Formula & Space group & Method & Result \\
\hline
tetragonal La2Ni3RhSb4 & P-4m2, tetragonal & DFT-r2SCAN & reflectivity at 450 nm 42 %; reflectivity at 550 nm 48 %; reflectivity at 633 nm 49 %; reflectivity at 650 nm 50 % \\
Pb6As2PI3 & C2/m & r²SCAN+rVV10 & minimum Pb–P interatomic distance 2.91 Å; minimum Pb–As interatomic distance 2.97 Å; minimum Pb–I interatomic distance 3.44 Å \\